First-principles data

r2SCAN predicts that the (110) facet of HInO2 (Pmn21) (t_film = 13.6 Å) has a surface energy σ of 1.08 J m-2.

PBEsol predicts that Li3Ga2AlSO5 (P1) has a formation energy of -1.99 eV/atom.